monoclinic hafnium oxide in P21/c, defect pair of Sn replacing Hf and N at an interstitial site (Sn_Hf–N_i), charge +2, C1 symmetry, local vibrational mode: the highest of 2
functional: r²SCAN
fractional contribution of the defect's nitrogen atom to the kinetic energy of the mode: 0.63
squared amplitude of the normalised mass-weighted eigenvector on one O atom at a distance of 1.35 Å from the defect N: 0.26
squared amplitude of the normalised mass-weighted eigenvector on one O atom at a distance of 1.38 Å from the defect N: 0.10

diamond cubic silicon in Fd-3m, defect pair of C at a substitutional site and H at an interstitial site (C_Si–H_i), charge -1, C3v symmetry, local vibrational mode: the 2nd highest of 4, a bend or wag of H across its bond to C, 2-fold degenerate
functional: r²SCAN
fractional contribution of the defect's hydrogen atom to the kinetic energy of the mode: 0.91
fractional contribution of the defect's carbon atom to the kinetic energy of the mode: 0.08

4H-SiC in P63mc, O on C's site next to interstitial O, 4H polytype, charge +2, Cs symmetry, local vibrational mode: the highest of 2, an asymmetric C-O-Si stretch
functional: r²SCAN
E_kin(atom)/E_kin(mode) for the defect O nearest to C: 0.70
fractional contribution to the mode kinetic energy from a C neighbour 1.46 Å away from the O of the defect: 0.15
fractional contribution to the mode kinetic energy from a Si neighbour 1.60 Å away from the O of the defect: 0.12
polar angle of the atomic motion, measured from c, for the defect O with the shortest O–C distance: 80 deg